First-principles data

HgSbAs (space group R3m) by HSE06 hybrid DFT -> calculated bandgap energy 0.00 eV
Y5Ni2Si (space group I4/mcm) by r2SCAN meta-GGA -> calculated bandgap energy 0.00 eV
orthorhombic yttrium pentaphosphate by r2SCAN meta-GGA -> calculated bandgap energy 6.49 eV
C10H12Se4 (space group P21/c) by HSE06 hybrid DFT -> calculated bandgap energy 3.92 eV